optB88-vdW//r²SCAN+rVV10 predicts that the reaction N-H* + MoCl5 → N-MoCl4* + HCl at a full inhibitor layer of butylamine (bound by BuNH2 → C4H11N*; 1.7 per nm²) on a-Si₃N₄ slab terminated by NH₂ (4.3 nm⁻²) and NH (4.3 nm⁻²) (1.16 nm² supercell) (remark: not checked against measurements; an unconfirmed saddle; its edge-sharing tetrahedra may be unusually reactive; one patch of a glass that a learned potential made; the slab has a lower form) has a saddle-point energy relative to the isolated reactants of -1.91 eV, an activation energy Ea referenced to the adsorbed state of 0.41 eV and a change in transition-state energy on inhibition, inhibited minus uninhibited, most favourable site on each surface of -0.89 eV.
optB88-vdW//r²SCAN+rVV10 predicts that the reaction [C4H7O2]* + MoCl5 → Cl* + [C4H7O2]MoCl4 at a full inhibitor layer of butanoic acid (bound by nPrCOOH + OH* → C4H7O2* + H2O; 3.4 per nm²), less one molecule per cell, on amorphous SiO2 with 4.1 OH per nm² (1.45 nm² cell) (remark: not checked against measurements; one patch of a glass that a learned potential made; the slab has a lower form) has a saddle-point energy relative to the isolated reactants of 0.47 eV, an activation energy Ea referenced to the adsorbed state of 1.80 eV, an E(adsorbed products) − E(separated reactants) of -1.00 eV and a ΔE_rxn (separated reactants → separated products) of 0.32 eV.
rev-vdW-DF2//r²SCAN+rVV10 predicts that the reaction [C6H17N2Si]* + Hf(MeCp)2Me(OMe) → Me* + [C6H17N2Si]Hf(MeCp)2(OMe)* (Hf(MeCp)2Me(OMe) = methoxo(methyl)bis(methylcyclopentadienyl)hafnium) at a full inhibitor layer of bis(dimethylamino)dimethylsilane (bound by SiMe2(NMe2)2 → SiC6H17N2* + ½ H2; 1.9 per nm²) on clean Ru(0001) (1.57 nm² supercell) (remark: not checked against measurements; an unconfirmed saddle) has a saddle-point energy relative to the isolated reactants of 1.32 eV and an activation energy Ea referenced to the adsorbed state of 2.02 eV.
r²SCAN+rVV10 gives the reaction HfI4 → HfI4* (between the inhibitors) at a full inhibitor layer of pyridine (bound by pyridine → C5H4N* + ½ H2; 4.7 per nm²), less one molecule per cell, on clean W(110) (1.48 nm² supercell) (remark: not checked against measurements; the inhibitors move aside, over an unknown barrier; the top may be a constrained point on the way into the layer) a saddle-point energy relative to the isolated reactants of -1.01 eV and an activation energy Ea referenced to the adsorbed state of 0.21 eV.
optB88-vdW//r²SCAN+rVV10 predicts that the reaction O-H* + WCl5 → O-WCl4* + HCl at a full inhibitor layer of acetic acid (bound by AcOH + OH* → C2H3O2* + H2O; 5.4 per nm²), less one molecule per cell, on amorphous Al2O3 with 7.2 OH per nm² (1.11 nm² cell) (remark: not checked against measurements; from a constrained structure, not a true saddle; one patch of a glass that a learned potential made; the reference layer relaxed to a lower form; the slab has a lower form) has a saddle-point energy relative to the isolated reactants of 1.37 eV, an activation energy Ea referenced to the adsorbed state of 3.07 eV and a change in transition-state energy on inhibition, inhibited minus uninhibited, most favourable site on each surface of 2.77 eV.